PET-MAD-S 1.6 (machine-learned potential) predicts that ordered CsLiSe0.25S0.75 in Cm has a V/N of 36.1 Å3/atom.
r2SCAN meta-GGA predicts that the point defect Ag_{W} (15-fold site) in pentatungsten trisilicide in C2/c (1 out of 20) has a substitutional energy of 1.97 eV.
DFT (PBEsol) gives CaZn3Ta4N4O8 in P-42m a V/N of 11.5 Å3/atom.
r2SCAN meta-GGA predicts that the point defect Bi_{Ge} in SrMg6Ge2 in P4/mmm (1 out of 8) has a substitutional energy of 0.14 eV.